Calculated properties

Q: What does PBEsol give for fluorite-type PtSn2 (remark: doubtful)?
A: The average Fermi velocity is 8.803 10⁵ m/s.

Q: What does PBE give for PbZrO2Se (P4/mmm) (at p = 5 GPa)?
A: The frequency of the lowest Γ-point optical mode (negative values denote imaginary frequencies) is -162.0 cm⁻¹.